Formula, System, Theory, Remark, Result
the aqueous cleavage of the B-O bond of B(OH)2-OSi(OH)3 (a cluster model of borosilicate glass) by NH3, "3 further explicit waters, etchant at 1 mol/L, associative path", PBE0-D3(BJ)/SMD//B3LYP-D4, this method missed its lab check; the change with temperature is unreliable, base-10 logarithm of the per-bond Eyring rate in s⁻¹ at 80 °C and an etchant concentration of 1 mol L⁻¹ -2.4
hydrolytic cleavage of the gallium–nitrogen bond of the GaN model compound Ga(OH)2(H2O)-NH2 by H2O in an aqueous medium, "3 further explicit waters, in pure water, hydrolysis", r2SCAN-D4/SMD//B3LYP-D4, "this method missed its lab check; the change with temperature is unreliable; the metal has fewer neighbors than in many solids, so may react far more easily than its film; the metal may hold too few waters; ωB97M-V's barriers on metals are below measured ones", log10 of the per-bond transition state theory rate in s⁻¹ at 80 °C in pure H2O 5.7; log10 of the per-bond transition state theory rate in s⁻¹ at 160 °C in pure H2O 5.5
the aqueous oxidation of the Si-Ge bond of SiH(GeH3)2-GeH3 (a cluster model of SiGe) by HO2⁻, "3 further explicit waters, etchant at 1 mol/L, multistep oxidation", r2SCAN-D4/SMD//B3LYP-D4, this method missed its lab check; the change with temperature is unreliable; ωB97M-V's barriers for Ge and SiGe are far above those from measured etch rates, base-10 logarithm of the per-bond Eyring rate in s⁻¹ at 80 °C and an etchant concentration of 1 mol L⁻¹ 6.2
aqueous cleavage of the Si-O bond of Si(CH3)(OH)2-OSiH3 (a cluster model of a low-k organosilicate) by water (helped by H2PO4⁻), "3 further explicit waters, etchant at 1 mol/L, associative path", ωB97M-V/C-PCM//B3LYP-D4, this method missed its lab check; the change with temperature is unreliable, base-10 logarithm of the per-bond Eyring rate in s⁻¹ at 80 °C and an etchant concentration of 1 mol L⁻¹ -0.1; base-10 logarithm of the per-bond Eyring rate in s⁻¹ at 160 °C and an etchant concentration of 1 mol L⁻¹ 0.4
"aqueous cleavage of the Si-O bond of SiF-O at a corner of the cage Si4O6, whose other corners bear H (a cluster model of SiO2) by acid hydrolysis with H3O⁺", "3 further explicit waters, etchant at 1 mol/L, associative path", PBE0-D3(BJ)/SMD//B3LYP-D4, "this method missed its lab check; the change with temperature is unreliable; probably too high, as the hydronium must stay beside the bond", base-10 logarithm of the per-bond Eyring rate in s⁻¹ at 80 °C and an etchant concentration of 1 mol L⁻¹ 1.4; base-10 logarithm of the per-bond Eyring rate in s⁻¹ at 160 °C and an etchant concentration of 1 mol L⁻¹ 1.6
F⁻ attack on a Si(CH3)2(NH2)-NHSiH3 cluster representing SiCN with Si–N bond rupture in aqueous medium, "3 further explicit waters, etchant at 1 mol/L, associative path", LC-ωPBE-D3(BJ)/SMD//B3LYP-D4, this method missed its lab check; the change with temperature is unreliable; ωB97M-V's Si-N barriers are far below those from measured etch rates, base-10 logarithm of the per-bond Eyring rate in s⁻¹ at 80 °C and an etchant concentration of 1 mol L⁻¹ -4.1
"aqueous wet-etch step in which water, with help from NH3, breaks the Si-C bond of the low-k OSG model Si(OH)3-CH3", "3 further explicit waters, etchant at 1 mol/L, associative path", PBE0-D3(BJ)/SMD//B3LYP-D4, this method missed its lab check; the change with temperature is unreliable, base-10 logarithm of the per-bond Eyring rate in s⁻¹ at 80 °C and an etchant concentration of 1 mol L⁻¹ -12.1
Si–C cleavage reaction Si(OSiH3)3–CH3 + 2 HF in water (cluster model of low-k OSG), "3 further explicit waters, etchant at 1 mol/L, its parts already together, associative path", LC-ωPBE-D3(BJ)/SMD//B3LYP-D4, this method missed its lab check; the change with temperature is unreliable, base-10 logarithm of the per-bond Eyring rate in s⁻¹ at 80 °C and a pre-associated etchant concentration of 1 mol L⁻¹ -15.8
wet-etch reaction in which aqueous HF2⁻ breaks the Ge-Ge bond of germanium modeled as a GeH(GeH3)F-GeH3 cluster, "3 further explicit waters, etchant at 1 mol/L, associative path", PBE0-D3(BJ)/SMD//B3LYP-D4, this method missed its lab check; the change with temperature is unreliable; ωB97M-V's barriers for Ge and SiGe are far above those from measured etch rates, base-10 logarithm of the per-bond Eyring rate in s⁻¹ at 80 °C and an etchant concentration of 1 mol L⁻¹ -9.3
Si–Si bond-breaking reaction in H2O solution between the HF2⁻ anion and an edge SiF2-Si unit of the H-saturated Si10 cage representing a silicon (100) facet, "3 further explicit waters, etchant at 1 mol/L, associative path", LC-ωPBE-D3(BJ)/SMD//B3LYP-D4, "this method missed its lab check; the change with temperature is unreliable; rough, as its top isn't a saddle", base-10 logarithm of the per-bond Eyring rate in s⁻¹ at 80 °C and an etchant concentration of 1 mol L⁻¹ 0.8
"aqueous oxidation of the Si-Si bond of SiH-Si at a corner of a ten-atom cage cut from silicon and capped with H, as on a (111) face (a cluster model of silicon) by peracetic acid", "3 further explicit waters, etchant at 1 mol/L, one-step oxidation", ωB97M-V/C-PCM//B3LYP-D4, this method missed its lab check; the change with temperature is unreliable, base-10 logarithm of the per-bond Eyring rate in s⁻¹ at 80 °C and an etchant concentration of 1 mol L⁻¹ -9.3
"Si-O bond breaking (Zr silicate cluster: Si(OH)3-OZr(OH)3, attacking species: H2O, assisting species: H3PO4, solvent: water)", "3 further explicit waters, etchant at 1 mol/L, associative path", LC-ωPBE-D3(BJ)/SMD//B3LYP-D4, "this method missed its lab check; the change with temperature is unreliable; the metal has fewer neighbors than in many solids, so may react far more easily than its film; the metal may hold too few waters; forms with a further bridge, which can be much lower, were left out", base-10 logarithm of the per-bond Eyring rate in s⁻¹ at 80 °C and an etchant concentration of 1 mol L⁻¹ -0.2; base-10 logarithm of the per-bond Eyring rate in s⁻¹ at 160 °C and an etchant concentration of 1 mol L⁻¹ 2.0